DFT results

r2SCAN meta-GGA predicts that Ag2CdSiS4 (I-42m) (temperature: 300, carriers: electrons, doping: 19) has a thermoelectric power factor (PF) anisotropy ratio, best/worst axis, with electron doping optimised for the best axis (AMSET, T = 300 K) of 1.2, a zT_max (n-type, 300 K, assumed κ_lat) of 0.13, a CBM deformation potential E_def of 5.2 eV, a high-frequency dielectric constant used as input to AMSET of 5.9 and a static dielectric constant used in AMSET of 8.9.